Simulation summary

B2 NiMn (Pm-3m), -4.5% uniaxial strain along [111] / rSCAN / magnetic moment 2.3 μB/atom
tetragonal Fe (I4/mmm, no. 139), -1.5% equibiaxial strain in (001), other strain components zero / DFT-PBEsol / magnetic moment 0.0 μB/atom; vs experiment: Fe (bct, I4/mmm): saturation moment per atom = 2.2 μB (40 K, 0.8 nm film on MgO(001), Au capped, polarised neutron reflection)
cubic MgNiCr4O8 (F-43m, no. 216), +3.6% isotropic strain within the (111) plane / DFT (LDA) / magnetic moment 0.9 μB/atom
Mn2CoGaN (P4/mmm) / DFT-PBEsol / magnetic moment 0.5 μB/atom